Calculated properties

- a-Co0.50Si0.50/Si interface model 2 with Sb_Si in plane 3 (site 3, 4 Si in the first shell): HSE06+SOC segregation energy from the bulk -0.895 eV, shift of the electron barrier -0.734 eV
- Ir Σ3(111) with Cl_i at GB site 1: PET-MAD (a learned potential) segregation energy per defect -2.56 eV, excess volume 2.42 Å